Computed values

Task: estimate the DFT-r2SCAN result for Ca2ZnSi2 (C2/m).
Answer: nearest neighbours (Si–Si) 2.34 Å, nearest neighbours (Zn–Si) 2.42 Å and nearest neighbours (Ca–Si) 3.00 Å

Task: estimate the r2SCAN+rVV10 result for C₁₈H₁₆N₂S₂ (P1̄).
Answer: nearest neighbours (C–H) 1.08 Å, nearest neighbours (C–N) 1.33 Å, nearest neighbours (N–N) 1.33 Å, nearest neighbours (C–C) 1.38 Å and nearest neighbours (C–S) 1.76 Å

Task: estimate the r2SCAN+rVV10 result for NaSrInI₄ (Imma).
Answer: nearest neighbours (Na–I) 3.14 Å, nearest neighbours (Sr–I) 3.21 Å and nearest neighbours (In–I) 3.36 Å

Q: What does DFT-r2SCAN give for Mg2HfTiRh4 (P4/mmm)?
A: The nearest neighbours (Mg–Rh) is 2.67 Å, the nearest neighbours (Ti–Rh) is 2.67 Å and the nearest neighbours (Hf–Rh) is 2.73 Å.